aluminum niobium oxide AlNbO4 (P-4m2, No. 115) by PBEsol (remark: doubtful) -> electron band mass 0.70 mₑ
ordered Ge0.75Si0.25O2 (P2/m, No. 10) by LDA -> electron band mass 0.30 mₑ
TiGe3O8 (Immm, No. 71) by LDA (remark: doubtful) -> electron band mass 0.50 mₑ
Li2BiSbF12 (P-1, No. 2) by PBE -> electron band mass 2.00 mₑ